With r²SCAN, we obtain for the Pt5Si3(010) surface (No. 55) an E_vac − EF of 5.14 eV.
With r²SCAN, we obtain for the (112) surface of RhIrP (P4/nmm) an E_vac − EF of 4.95 eV.
With r²SCAN, we obtain for the theta-Ni2Si(11-20) surface (non-spin-polarized) an E_vac − EF of 5.09 eV. Measurements on Ni2Si (Pnma) find a work function of 4.9 eV.
With r²SCAN, we obtain for the (001) surface of ZrGe (Pnma) an E_vac − EF of 3.77 eV.
With GGA-PBEsol, we obtain for the (10-11) surface of Li2MgNi2 (R-3m) (no spin) an E_vac − EF of 2.80 eV.
With r²SCAN, we obtain for the Sr3NiCu2(010) surface (No. 63) (non-spin-polarized) an E_vac − EF of 2.22 eV.
Calculations on the Cu6PdO8(100) surface (No. 71) with r²SCAN yield an E_vac − EF of 5.13 eV.
Calculations on the CaLaGe3(101) surface (No. 69) with r²SCAN yield an E_vac − EF of 3.38 eV.
Calculations on the Ti2Mo4CoAl(10-11) surface (No. 166) with r²SCAN yield an E_vac − EF of 3.99 eV.
Calculations on the (0001) surface of Cr3Ta9S16 (P-3m1) with r²SCAN yield an E_vac − EF of 4.37 eV.
With r²SCAN, we obtain for the Hf2TiN(001) surface (No. 71) an E_vac − EF of 3.42 eV.
With r²SCAN, we obtain for the Pd2AlO6(121) surface (No. 60) an E_vac − EF of 6.57 eV.
With r²SCAN, we obtain for the (113) surface of Ta5Re2Pd (P4/mmm) an E_vac − EF of 4.36 eV.
Calculations on the (112) surface of ZrBi2 (I4/mcm) with r²SCAN yield an E_vac − EF of 4.24 eV.
With r²SCAN, we obtain for the NbV2O6(010) surface (No. 31) an E_vac − EF of 5.48 eV.
With r²SCAN, we obtain for the TaFeSi2(121) surface (No. 55) an E_vac − EF of 4.53 eV.
Calculations on the PtGaSi(01-12) surface (No. 166) with r²SCAN yield an E_vac − EF of 4.85 eV.
With GGA-PBEsol, we obtain for the ZrSiS(001) surface (No. 129) an E_vac − EF of 4.69 eV.
With r²SCAN, we obtain for the PtIn2(111) surface (No. 225) an E_vac − EF of 4.20 eV.
With r²SCAN, we obtain for the BaRh2P4(211) surface (No. 139) an E_vac − EF of 3.95 eV.
With r²SCAN, we obtain for the (101) surface of FePd3 (P4/mmm) an E_vac − EF of 4.55 eV.
Calculations on the LaNiIrAs2(111) surface (No. 129) (non-spin-polarized) with r²SCAN yield an E_vac − EF of 3.98 eV.
Calculations on the CaPd2B(11-22) surface (No. 180) with r²SCAN yield an E_vac − EF of 3.61 eV.
Calculations on the NiIn3(001) surface (No. 129) (non-spin-polarized) with RPBE yield an E_vac − EF of 3.64 eV.
Calculations on the La3CuO(130) surface (No. 63) with r²SCAN yield an E_vac − EF of 2.63 eV.
With r²SCAN, we obtain for the Mn2CoSn3(001) surface (No. 65) an E_vac − EF of 4.58 eV.
With r²SCAN, we obtain for the Zr2TiSi(101) surface (No. 86) an E_vac − EF of 3.67 eV.
With r²SCAN, we obtain for the (011) surface of BaPd2Sn (Pnma) an E_vac − EF of 1.89 eV.
Calculations on the Sm2FeRh5B2(101) surface (No. 127) with r²SCAN yield an E_vac − EF of 3.25 eV.
Calculations on the YBi2Mn3O11(111) surface (No. 201) with r²SCAN yield an E_vac − EF of 6.26 eV.
Calculations on the Sc7O6N2(130) surface (No. 63) with r²SCAN yield an E_vac − EF of 1.77 eV.
With r²SCAN, we obtain for the Sc2WOs3(01-12) surface (No. 164) an E_vac − EF of 4.44 eV.